[PET-MAD-S 1.6 (machine-learned potential)] Pb3 Se4 Sn2 Te1 (R3m, #160) (remark: without LO-TO splitting): ω_max(Γ) = 163 cm⁻¹
[DFT-PBEsol] Ir1 P1 Sb1 (P2_1/c, #14) (remark: without LO-TO splitting): ω_max(Γ) = 469 cm⁻¹